Computed values

Interstitial O (1.4 Å outside the electrode's outer plane; nearest its centre are O at 0.0 Å, W at 2.1 Å and W at 2.2 Å) in a stack of amorphous HfO2 sandwiched between W(110) electrodes with 6.2 additional O atoms/nm² was studied in PBEsol on r2SCAN geometries (remark: atoms' shifts narrowly missed their lab check; one small model of the interface; the stack has a lower, rebuilt form), where its defect-induced initial-state ΔE_B(W 4f) for one atom at a distance of 2.1 Å from the defect center equals 0.35 eV, its defect-induced initial-state ΔE_B(W 4f) for one atom at a distance of 2.2 Å from the defect center equals 0.34 eV, its defect-induced initial-state ΔE_B(W 4f) for one atom at a distance of 2.3 Å from the defect center equals 0.38 eV, its defect-induced Hf 4f core-level binding energy shift (initial-state approximation, mean of 2 atoms at 2.4 Å from the defect centre) equals 0.15 eV, its mean initial-state O 1s core-level shift (CLS) in binding energy due to the defect for 2 atoms at 2.6 Å from its centre (lower in value of 2 inequivalent sets there) equals -0.05 eV and its defect-induced initial-state O 1s binding-energy shift averaged over 2 atoms 2.6 Å from the defect center (higher-valued of 2 site types at that distance) equals 0.01 eV. Within PBEsol on HSE06+D3(BJ) geometries, a Se vacancy with added 2 H (charge 0; 2.0 Å into the monolayer WSe2 from the interface; nearest its centre are H at 0.9 Å, H at 1.0 Å and W at 2.3 Å) in a stack of amorphous HfO2/monolayer WSe2 stack (remark: atoms' shifts narrowly missed their lab check; one small model of the interface) is found to have a defect-induced W 4f core-level binding energy shift (initial-state approximation, mean of 2 atoms at 2.3 Å from the defect centre) of 0.07 eV, a defect-induced initial-state ΔE_B(W 4f) for one atom at a distance of 2.4 Å from the defect center of -0.43 eV, a defect-induced initial-state ΔE_B(Se 3d) for one atom at a distance of 3.0 Å from the defect center of -0.02 eV, a defect-induced initial-state ΔE_B(Se 3d) for one atom at a distance of 3.2 Å from the defect center of -0.05 eV, a mean initial-state Se 3d core-level shift (CLS) in binding energy due to the defect for 3 atoms at 3.3 Å from its centre (lower in value of 2 inequivalent sets there) of -0.05 eV and an initial-state Se 3d BE shift due to the defect for the atom with the higher of 2 distinct values 3.3 Å from its center of 0.07 eV.